First-principles data

1. ε-Fe3Ge, Co at the Fe position, site fraction 1/18: r2SCAN electronic density of states near the Fermi level (within about 0.4 eV) 0.544 states/eV per atom, spin polarization around the Fermi energy -22.53 %, total spin magnetic moment of the cell 42.57 Bohr magnetons, maximum spin magnetic moment on a single atom 2.540 Bohr magnetons
2. In3AgAu6 (001) surface in P21/m, no. 11, 10.1 Å thick: r2SCAN electronic density of states near the Fermi level (within about 0.2 eV) 0.310 states/eV per atom
3. CoCdO2 in P4/mmm, no. 123: HSE12s net magnetization 0.75 μB per atom
4. LiFeHfTiO6 in R3: PBEsol bulk modulus B 142 GPa
5. Ga7P3As3Sb in Cm, no. 8, neutral Sb-on-As antisite (site 3 of 3), 42-atom simulation cell: r2SCAN mean outward relaxation of the nearest neighbours around the defect 0.128 Å, maximum host-atom displacement 0.129 Å
6. FeGa3 (iron trigallide) in P42/mnm, no. 136, Li at the Fe position, site fraction 1/8: r2SCAN (remark: doubtful) a-axis length 6.236 Å, lattice constant c 6.435 Å, average of the 9 shortest interatomic distances from the doping site 2.491 Å, relative change in volume per atom 0.723 %
7. Sc4PdIn3 in P4/mmm, (110) surface, 7.0 Å film: HSE06 computed energy gap 0.00 eV
8. Ni3CoZr2Si4 in P-4m2, no. 115: LDA (remark: doubtful: the smearing may have much effect on the result) maximum spin magnetic moment on a single atom 0.003 Bohr magnetons
9. Lu3SmS8 in P1, no. 1: PBEsol net magnetization 0.43 μB per atom
10. K2RbH2F (110) surface in I4/mmm, no. 139, 11.2 Å thick: MS0 (remark: doubtful: it includes the strain energy of another functional's geometry) surface energy γ 0.16 J/m2
11. AlGa6P3As4 in Cm, no. 8: LDA computed largest eigenvalue gap in the neighborhood of the Fermi level 0.871 eV, computed HOMO-LUMO gap 0.871 eV
12. HgS in P42/mnm, (101) surface, 14.4 Å film: r2SCAN VBM depth below vacuum 6.04 eV; vs expt.: HgS (phase not stated): ionisation energy = 5.9 eV (photoelectric threshold)
13. InN (indium nitride) in F-43m, no. 216, Ga at the In position, site fraction 1/16: HSE06 computed largest eigenvalue gap in the neighborhood of the Fermi level 0.591 eV, computed HOMO-LUMO gap 0.591 eV; vs expt.: undoped InN (zincblende, F-43m): band gap = 0.61 eV (direct)
14. Rh6SrSbAs3 in P-6m2, no. 187, neutral Rh-site vacancy (4-fold site), relative to the pure elements, supercell of 33 atoms: HSE06 (remark: doubtful: it includes the strain energy of another functional's geometry) formation energy E_f 1.08 eV
15. BiRh6Mg5 (010) surface in Cmmm, no. 65, 13.2 Å thick: r2SCAN+SOC (remark: doubtful: it includes the strain energy of another functional's geometry) surface energy γ 1.79 J/m2
16. Mo2ZnMgN4 in P-3m1, no. 164, neutral N-site vacancy (next to 3 Mg and 3 Mo), 32-atom simulation cell: HSE06 (remark: doubtful: the cell's symmetry or starting geometry may have kept it from a lower structure) computed HOMO-LUMO gap 0.000 eV
17. Sn2AgAu (001) surface in P21/m, no. 11, 21.1 Å thick: PBEsol vacuum work function 4.21 eV
18. TiZrB4 (11-20) surface in P6/mmm, no. 191, 4.6 Å thick: HSE12s (remark: doubtful) electronic density of states near the Fermi level (within about 0.2 eV) 0.300 states/eV per atom
19. FeCsS2O8 in P-3, no. 147, neutral S-site vacancy, relative to the pure elements, supercell of 36 atoms: r2SCAN+rVV10 (remark: not the ground state) formation energy E_f 9.20 eV
20. ZnCu2Br4 (101) surface in I-42m, no. 121, 10.0 Å thick: PBEsol surface energy γ 0.11 J/m2
21. LiAlO2 (lithium aluminum oxide) in I41/amd, no. 141, Zn at the Al position, site fraction 1/10: PBEsol substitutional energy 6.09 eV
22. Sn5Ge7 in P3, no. 143, B at the Ge position (next to 4 Sn), site fraction 1/21: HSE06 electronic density of states near the Fermi level (within about 0.4 eV) 0.118 states/eV per atom
23. La3Pt4Zn4 in C2/m, Cd substituting for Zn, 1 in 12: HSE06 substitutional energy 0.35 eV
24. V2MoS6 in C2/m: r2SCAN+D3(BJ) volume 17.6 A^3/atom
25. YLi2O6I in R-3, no. 148: HISS computed Eg (direct) 6.228 eV
26. GaIn4Te5 in Immm, no. 71: HSE12s computed energy gap 0.00 eV
27. AlTiN2 in R-3m, no. 166: HSE06 computed energy gap 0.00 eV
28. MgAuP in P3m1, (11-20) surface, 8.2 Å film: HISS+SOC (remark: doubtful: this k-mesh is coarse for a metal) E_vac − E_CBM 4.00 eV
29. ZrNa2Se3 (010) surface in C2/m, no. 12, 17.9 Å thick: vdW-DF-cx E_vac − E_CBM 4.46 eV
30. HgScRbBr6 in P312, no. 149: r2SCAN computed energy gap 2.46 eV
31. IrHf2Si2 (100) surface in P4/mbm, no. 127, 6.2 Å thick: LDA (remark: doubtful: it includes the strain energy of another functional's geometry) surface energy γ 2.47 J/m2
32. TiPtAu in I4mm, neutral Pt vacancy, 27-atom cell: PBEsol (remark: doubtful: the average over energy may be far from the value at the Fermi level itself, and can even change the other way) electronic density of states near the Fermi level (within about 0.4 eV) 0.492 states/eV per atom